WSn4S10 (P-3m1)
functional: DFT (PBEsol)
density of states within about 0.4 eV of the Fermi level: 0.183 states/eV per atom

tetragonal Al2CoCu (P4/mmm, no. 123)
functional: DFT (PBE)
transverse speed of sound in a polycrystal: 3.436 km/s
elastic Debye temperature: 491.7 K

orthorhombic TiZr3O8 (Amm2, no. 38), -1.5% uniaxial strain along [100], other dimensions held
functional: DFT (PBE)
mean distance to the nearest neighbour: 2.006 Å
shortest distance from O to its first shell of neighbours: 1.939 Å
longest distance from O to its first shell of neighbours: 2.087 Å

InAlO3 (R3c), -1% biaxial strain in the (0001) plane
functional: HSE06@PBE
calculated band gap: 3.90 eV

rhombohedral Hf4S4SeTe3 (R3m, no. 160)
functional: PET-MAD-S 1.6 (machine-learned potential)
shear modulus (Hill average): 24.24 GPa
Young's modulus (Hill average): 60.48 GPa
elastic constant C11: 79.30 GPa
elastic constant C12: 25.04 GPa
elastic constant C13: 20.09 GPa
elastic constant C33: 71.23 GPa

HfSeTe, two-dimensional structure
functional: optB88-vdW
remark: doubtful
ionization potential: 4.42 eV

anhydrite (calcium sulfate) (Cmcm, no. 63), -0.8% uniaxial strain along [100]
functional: mBJ
remark: doubtful
hole mass (harmonic mean over directions): 4.629 m_e

Ti4In2CN (P-3m1), +1.5% uniaxial strain along [11-20]
functional: DFT (PBEsol)
lattice constant a: 3.098 Å
lattice constant c: 13.84 Å
density: 6.399 g/cm³
mean distance to the nearest neighbour: 2.307 Å
shortest distance from In to its first shell of neighbours: 2.974 Å
longest distance from In to its first shell of neighbours: 3.140 Å

trigonal AgNiCo2 (P3m1, no. 156), -1% uniaxial strain along [0001]
functional: DFT (PBEsol)
lattice constant a: 2.581 Å
lattice constant c: 16.67 Å
density: 9.822 g/cm³
mean distance to the nearest neighbour: 2.464 Å
shortest distance from Ag to its first shell of neighbours: 2.581 Å
longest distance from Ag to its first shell of neighbours: 2.724 Å

monoclinic Si2GeO6 (C2, no. 5), +3.6% biaxial strain in the (001) plane
functional: DFT (PBEsol)
mean electron mass: 0.54 electron masses

trigonal Zn5MgSe3Te3 (P3m1, no. 156), +3.38% shear strain between [11-20] and [0001]
functional: DFT (PBEsol)
mean distance to the nearest neighbour: 2.499 Å
shortest distance from Se to its first shell of neighbours: 2.438 Å
longest distance from Se to its first shell of neighbours: 2.559 Å

GaTe, sheet
functional: HSE06@PBE
calculated smallest direct gap: 2.026 eV

trigonal SnSi3 (P3m1, no. 156), +1.6% uniaxial strain along [11-20]
functional: GFN1-xTB (tight binding)
lowest optical phonon at the zone centre (negative if imaginary): 54.65 cm⁻¹

orthorhombic MoTeO6 (Pmn21, no. 31), -2% biaxial strain in the (010) plane
functional: rev-vdW-DF2
energy relative to the unstrained cell: 8.135 meV/atom
mean in-plane stress, positive in tension: -5.272 GPa

ReSTe (R3m), at 2 GPa
functional: PBE+D3(BJ)
lattice constant a: 3.208 Å
lattice constant c: 19.28 Å
density: 10.02 g/cm³
mean distance to the nearest neighbour: 2.491 Å

trigonal Ga3InSb3As (P3m1, no. 156)
functional: DFT-LDA
energy of formation: -0.12 eV per atom

orthorhombic NbMnC2 (Amm2, no. 38)
functional: PW91
remark: doubtful: it includes the strain energy of another functional's geometry
energy of formation: 0.41 eV per atom

La3ScAl2O9 (P4/mmm)
functional: DFT (PBEsol)
remark: doubtful: it includes the strain energy of another functional's geometry
energy of formation: -3.50 eV per atom

monoclinic Ge5Sn3 (Pm, no. 6)
functional: DFT (PBEsol)
density: 5.524 g/cm³
mean distance to the nearest neighbour: 2.554 Å
lattice constant a: 6.971 Å
lattice constant b: 4.230 Å
lattice constant c: 7.333 Å
β of the conventional cell: 90.01 °

monoclinic AlGa3P3As (Cm, no. 8), -1.5% biaxial strain in the (010) plane
functional: MACE-MPA-0 (machine-learned potential)
volume: 21.1 Å³ per atom

ReWS4, two-dimensional structure, -1% uniaxial strain in its plane, at right angles to a shortest lattice vector
functional: PBE+rVV10L
density of states within about 0.2 eV of the Fermi level: 0.474 states/eV per atom

tetragonal silicon carbide (SiC) (I-4m2, no. 119), -2% biaxial strain in the (001) plane
functional: PBE+D3(BJ)-ATM
density of states within about 0.2 eV of the Fermi level: 0.172 states/eV per atom
mean in-plane stress, positive in tension: -5.814 GPa

monoclinic VCa2TeO6 (C2/m, no. 12)
functional: DFT (PBE)
density: 4.657 g/cm³
mean distance to the nearest neighbour: 2.057 Å
lattice constant a: 9.604 Å
lattice constant b: 5.630 Å
lattice constant c: 5.638 Å
β of the conventional cell: 123.9 °

Co4N (P-43m)
functional: DFT-LDA
net moment: 0.82 μB per atom